Calculated properties

[r2SCAN+rVV10] a-Ga0.66In0.34O1.5 (remark: a learned potential made the glass; this method failed its lab check; its conductivities tend to be low): kAF (T = 300 K) = 0.829 W/m-K, thermal diffusivity (300 K) = 0.326 mm²/s
[r2SCAN+rVV10] amorphous Ta52Ge48 oxide (remark: a learned potential made the glass; this method failed its lab check; its conductivities tend to be low): kAF (T = 300 K) = 0.585 W/m-K, thermal diffusivity (300 K) = 0.285 mm²/s